{"formula": "gaseous MnOBr2⁻", "case": "quintet, anion of: dibromooxomanganese", "xc": "ωB97X-D3(BJ)", "mode 1 harmonic frequency (6 modes sorted low to high) [cm⁻¹]": 63, "mode 2 harmonic frequency (6 modes sorted low to high) [cm⁻¹]": 85, "mode 3 harmonic frequency (6 modes sorted low to high) [cm⁻¹]": 131, "mode 4 harmonic frequency (6 modes sorted low to high) [cm⁻¹]": 218, "mode 5 harmonic frequency (6 modes sorted low to high) [cm⁻¹]": 281, "mode 6 harmonic frequency (6 modes sorted low to high) [cm⁻¹]": 508}